- SrCa2MgNi (P4/mmm): r2SCAN meta-GGA interband ε2 at 3 eV 4.9, interband ε2 at 5 eV 2.7
- Ti6GeTe2 (P-62m): r2SCAN meta-GGA 5s-projected electron count per Te site in the occupied bands 1.6, normalized first moment of the occupied Te 5s projected density of states about EF -13.34 eV, 5p-projected electron count per Te site in the occupied bands 4.4, normalized first moment of the occupied Te 5p projected density of states about EF -5.24 eV
- Y5ScAl6 (Immm): r2SCAN meta-GGA (remark: metallic, and in good metals electrons carry most of the heat) K/μ 1.84, P-wave velocity VP 5.43 km s⁻¹, shear-wave speed cs 3.05 km s⁻¹, Debye-averaged speed of sound 3.39 km s⁻¹, Debye temperature θD 357 K, minimum lattice thermal conductivity 0.80 W m⁻¹ K⁻¹
- CaLa5Te6 (C2/m): r²SCAN+rVV10 calculated bandgap 0.00 eV
- Ba6Ir2In (Immm): r2SCAN meta-GGA nearest-neighbour spacing d(Ir–Ir) 2.58 Å, nearest-neighbour Ba–Ir distance 3.16 Å, nearest-neighbour Ba–In distance 3.49 Å
- C8H6Cu2I2N2 (P21/c): r²SCAN + spin-orbit coupling valence-band spin-splitting energy 0.00 meV, spin-splitting coefficient αVB 0.00 eV Å, spin-orbit-induced spin splitting in the conduction band 0.00 meV, conduction-band spin-splitting constant α 0.00 eV Å
- Sr6TeS4 (Cmcm): r²SCAN+rVV10 5s-projected electron count per Te site in the occupied bands 1.8, normalized first moment of the occupied Te 5s projected density of states about EF -12.56 eV, 5p-projected electron count per Te site in the occupied bands 5.3, normalized first moment of the occupied Te 5p projected density of states about EF -4.18 eV, 3p-projected electron count per S site in the occupied bands 5.4, normalized first moment of the occupied S 3p projected density of states about EF -4.49 eV
- TiRuP (P-62m): r2SCAN meta-GGA mean imaginary part of the interband dielectric function from 800 to 2500 nm 33
- SrAg2SiF8 (P2/m): r2SCAN meta-GGA effective hole mass parallel to b 7.8 m0, effective mass of holes at 4° to the c-axis 18 m0
- MgScCrS4 (Imma): r2SCAN meta-GGA C11 130 GPa, C12 42.8 GPa, C13 64.8 GPa, C22 132 GPa, C23 67.5 GPa, C33 105 GPa
- YIrSbO (P4/nmm): r2SCAN meta-GGA formation energy per atom -1.83 eV per atom
- La3Pt2Zn9 (Immm): r2SCAN meta-GGA 5d-projected local density of states at the Fermi level per eV per lanthanum atom 0.94, 4f-projected local density of states at the Fermi level per eV per lanthanum atom 0.094, 5d-projected local density of states at the Fermi level per eV per platinum atom 0.16, 3d-projected local density of states at the Fermi level per eV per zinc atom 0.009
- Ba3Ga3As5 (R-3c): r²SCAN+rVV10 energy above the convex hull 10 meV/atom, atomisation energy per atom 3.79 eV per atom, mass density 5.18 g/cc
- Cs2Cu(SeO4)2·4H2O (P21/c): r2SCAN meta-GGA cell volume per atom 13.4 Å³/atom
- Ba2YSnO6 (Fm-3m): r2SCAN meta-GGA average net Bader charge per Ba atom 1.59 e, average net Bader charge per Y atom 2.20 e, average net Bader charge per Sn atom 2.56 e, average net Bader charge per O atom -1.32 e
- BaSn2VCl8 (P-1): r²SCAN+U+rVV10 electron band mass 1.40 m0
- La3RuC3 (Cmcm): r2SCAN meta-GGA formation energy per atom -0.24 eV per atom
- SrCa2Si6 (C2/m): r2SCAN meta-GGA C44 66.0 GPa, C55 47.4 GPa, C66 25.9 GPa, C15 28.5 GPa, C25 2.1 GPa, C35 9.7 GPa
- GaTeF (Pm): r²SCAN+rVV10 4s-projected electron count per Ga site in the occupied bands 1.0, centroid of the occupied Ga 4s PDOS (E_VBM = 0) -5.92 eV, 4p-projected electron count per Ga site in the occupied bands 1.5, centroid of the occupied Ga 4p PDOS (E_VBM = 0) -4.22 eV, 5s-projected electron count per Te site in the occupied bands 1.7, centroid of the occupied Te 5s PDOS (E_VBM = 0) -10.35 eV
- KSr3Br7 (C2/m): r²SCAN+rVV10 effective mass of holes in the [101] direction 1.0 m0, effective hole mass parallel to b 7.2 m0, effective mass of holes in a direction inclined at 15° to [10−1] 31 m0
- C7H9N3O (P21/c): r²SCAN+rVV10 calculated minimum direct band gap 3.81 eV
- RbLiCu2(SO4)2(OH)·H2O (Cm): HSE06 hybrid DFT maximum magnitude of the atomic-sphere moment μ(Cu) 0.40 μ_B
- HfTiW14 (Cmmm): r2SCAN meta-GGA free-carrier plasma frequency 5.58 eV, Fermi velocity vF (rms) 7.14 ×10⁵ m/s, ρ0 × λ 12.3 ×10⁻¹⁶ Ω m², ħω_p,min 5.44 eV, maximum plasma frequency 5.78 eV, ρλ along the most favorable axis 11.6 ×10⁻¹⁶ Ω m²
- Hf2Pd2Al (P4/mbm): r2SCAN meta-GGA (remark: metallic, and in good metals electrons carry most of the heat) K/μ 2.83, P-wave velocity VP 4.55 km s⁻¹, shear-wave speed cs 2.23 km s⁻¹, Debye-averaged speed of sound 2.51 km s⁻¹, Debye temperature θD 284 K, minimum lattice thermal conductivity 0.73 W m⁻¹ K⁻¹